Simulation summary

Si: silicon with 3 B and 1 Ga added, and 3 Si removed, in charge state −1, structure a9f2c8 | PBEsol | energy change from the start: -0.94 eV